First-principles data

crystal  space group  system  method  result
Mn2Fe3Co2  Cm  +5.4% shear strain between [010] and [001]  PET-OMat-S (machine-learned potential)  ΔE vs. the undeformed cell 7.413 meV per atom; stress in shear 3.893 GPa
Ni3CoPt4Mn  No. 44  +2% equibiaxial strain in (001)  DFT-PBEsol  magnetic moment 0.9 μB per atom